DFT results

Q: What does r2SCAN+rVV10 give for TbRbSe2 (R-3m)?
A: The conduction-band effective mass is 0.51 m0.

Q: What does r2SCAN give for V2LuK2RbO8 (P-3m1)?
A: The conduction-band effective mass is 1.80 m0.

Task: estimate the r2SCAN+U result for Li5CrBr2Cl6 (Cmmm).
Answer: conduction-band effective mass 9.80 m0

Task: estimate the r2SCAN+rVV10 result for K5HCl4 (Immm).
Answer: conduction-band effective mass 0.71 m0